Computed values

With r2SCAN, we obtain for trigonal barium silicide (at 4 GPa) a change in volume of -6.461 %.